Calculated properties

the gas-phase dissociative ionization e⁻ + CuH(hfac) → CuH + hfac⁺ (rearranged) + 2 e⁻, hfac: hexafluoroacetylacetonato by PBE0-D3(BJ)//ωB97X-D3(BJ) (remark: not checked against measurements) => thermochemical reaction threshold ΔE(0 K) 12.88 eV